DFT results

| Formula | Symmetry | Method | Result | measured |
|---|---|---|---|---|
| RuAsTe | P2_1 | r2SCAN shifted to the HSE06 gap | refractive index at long wavelengths 4.12; electronic permittivity 17.0; refractive index at 589 nm 5.01; birefringence at long wavelengths 0.218; birefringence at 589 nm 0.258; onset of direct absorption at 1 per μm 1.72 eV | - |
| Y(OH)2Br | P2_1/m | r2SCAN+rVV10 shifted to the HSE06 gap | refractive index at long wavelengths 1.88; electronic permittivity 3.55; refractive index at 589 nm 1.91; birefringence at long wavelengths 0.084; birefringence at 589 nm 0.089; Abbe number 42 | - |
| SrNi(SO4)2 | R-3 | r2SCAN+U shifted to the HSE06 gap | refractive index at long wavelengths 1.70; electronic permittivity 2.89; refractive index at 589 nm 1.71; birefringence at long wavelengths 0.018; birefringence at 589 nm 0.019; Abbe number 71 | - |
| TlEuMo2O8 | P4/nnc | r2SCAN shifted to the HSE06 gap | refractive index at long wavelengths 2.03; electronic permittivity 4.14; refractive index at 589 nm 2.10; birefringence at long wavelengths 0.012; birefringence at 589 nm 0.003; Abbe number 17 | - |
| Na3LiRu2O6 | C2/m | r2SCAN shifted to the HSE06 gap | refractive index at long wavelengths 2.36; electronic permittivity 5.57; refractive index at 589 nm 3.36; birefringence at long wavelengths 0.645; birefringence at 589 nm 2.359; onset of direct absorption at 1 per μm 2.16 eV | - |
| CuSe2Br | P21/c | r2SCAN+rVV10 shifted to the HSE06 gap | refractive index at long wavelengths 2.80; electronic permittivity 7.82; refractive index at 589 nm 3.56; birefringence at long wavelengths 0.510; birefringence at 589 nm 1.177; onset of direct absorption at 1 per μm 1.74 eV | - |
| TlEu(CO3)2 | C2/c | r2SCAN shifted to the HSE06 gap | refractive index at long wavelengths 1.90; electronic permittivity 3.60; refractive index at 589 nm 2.22; birefringence at long wavelengths 0.212; birefringence at 589 nm 0.576; onset of direct absorption at 1 per μm 2.23 eV | - |
| MnNbO4 | Pm | r2SCAN+U shifted to the HSE06 gap | refractive index at long wavelengths 2.23; electronic permittivity 4.99; refractive index at 589 nm 2.31; birefringence at long wavelengths 0.310; birefringence at 589 nm 0.340; Abbe number 21 | - |
| C7H13Cl3HgN2 | Cc | r2SCAN+rVV10 shifted to the HSE06 gap | refractive index at long wavelengths 1.70; electronic permittivity 2.89; refractive index at 589 nm 1.73; birefringence at long wavelengths 0.123; birefringence at 589 nm 0.132; Abbe number 32 | - |
| SnF4 | I4/mmm | r2SCAN+rVV10 shifted to the HSE06 gap | refractive index at long wavelengths 1.52; electronic permittivity 2.31; refractive index at 589 nm 1.53; birefringence at long wavelengths 0.062; birefringence at 589 nm 0.065; Abbe number 68 | - |
| PbSnBr4 | P2/m | r2SCAN shifted to the HSE06 gap with spin–orbit coupling | refractive index at long wavelengths 2.29; electronic permittivity 5.26; refractive index at 589 nm 2.46; birefringence at long wavelengths 0.092; birefringence at 589 nm 0.112; onset of direct absorption at 1 per μm 2.75 eV | - |
| CaMg4V3O12 | Cc | r2SCAN+U shifted to the HSE06 gap | refractive index at long wavelengths 1.94; electronic permittivity 3.75; refractive index at 589 nm 1.98; birefringence at long wavelengths 0.045; birefringence at 589 nm 0.053; onset of direct absorption at 1 per μm 2.73 eV | - |
| LaAu3F12 | R-3c | r2SCAN shifted to the HSE06 gap | refractive index at long wavelengths 1.63; electronic permittivity 2.67; refractive index at 589 nm 1.66; birefringence at long wavelengths 0.147; birefringence at 589 nm 0.159; Abbe number 41 | - |
| Fr2LiGa3F12 | R-3m | r2SCAN shifted to the HSE06 gap | refractive index at long wavelengths 1.50; electronic permittivity 2.24; refractive index at 589 nm 1.50; birefringence at long wavelengths 0.011; birefringence at 589 nm 0.011; Abbe number 94 | - |
| LuBr2Cl | C2/m | r2SCAN+rVV10 shifted to the HSE06 gap | refractive index at long wavelengths 1.84; electronic permittivity 3.38; refractive index at 589 nm 1.88; birefringence at long wavelengths 0.048; birefringence at 589 nm 0.054; Abbe number 33 | - |
| Mn5V2O8(OH)4 | C2/m | r2SCAN+U shifted to the HSE06 gap | refractive index at long wavelengths 2.05; electronic permittivity 4.18; refractive index at 589 nm 2.15; birefringence at long wavelengths 0.026; birefringence at 589 nm 0.038; Abbe number 11 | refractive index = 1.81 (at 589 nm, greatest principal value) |
| CsNaTiF6 | Pbcm | r2SCAN shifted to the HSE06 gap | refractive index at long wavelengths 1.50; electronic permittivity 2.24; refractive index at 589 nm 1.51; birefringence at long wavelengths 0.019; birefringence at 589 nm 0.021; Abbe number 57 | - |
| Bi2ClF5 | Immm | r2SCAN shifted to the HSE06 gap | refractive index at long wavelengths 1.94; electronic permittivity 3.77; refractive index at 589 nm 1.99; birefringence at long wavelengths 0.175; birefringence at 589 nm 0.207; Abbe number 28 | - |
| BaSn2F11 | Cmmm | r2SCAN shifted to the HSE06 gap | refractive index at long wavelengths 1.38; electronic permittivity 1.90; refractive index at 589 nm 1.39; birefringence at long wavelengths 0.049; birefringence at 589 nm 0.055; Abbe number 66 | - |
| NaPb2MnF11 | C2/m | r2SCAN+U shifted to the HSE06 gap | refractive index at long wavelengths 1.74; electronic permittivity 3.02; refractive index at 589 nm 2.16; birefringence at long wavelengths 0.157; birefringence at 589 nm 0.575; onset of direct absorption at 1 per μm 1.74 eV | - |
| FrBe4As3 | P4/mmm | r2SCAN shifted to the HSE06 gap | refractive index at long wavelengths 2.88; electronic permittivity 8.30; refractive index at 589 nm 3.04; birefringence at long wavelengths 0.097; birefringence at 589 nm 0.035; onset of direct absorption at 1 per μm 1.35 eV | - |
| Cu2NiF8 | P2_1/c | r2SCAN+U shifted to the HSE06 gap | refractive index at long wavelengths 1.93; electronic permittivity 3.71; refractive index at 589 nm 2.20; birefringence at long wavelengths 0.533; birefringence at 589 nm 0.755; onset of direct absorption at 1 per μm 2.30 eV | - |
| RuO4 | C2/c | r2SCAN+rVV10 shifted to the HSE06 gap | refractive index at long wavelengths 2.33; electronic permittivity 5.44; refractive index at 589 nm 2.49; birefringence at long wavelengths 0.014; birefringence at 589 nm 0.020; Abbe number 11 | - |
| BiCrTeO6 | P-31c | r2SCAN+U shifted to the HSE06 gap | refractive index at long wavelengths 2.15; electronic permittivity 4.61; refractive index at 589 nm 2.21; birefringence at long wavelengths 0.042; birefringence at 589 nm 0.045; Abbe number 24 | - |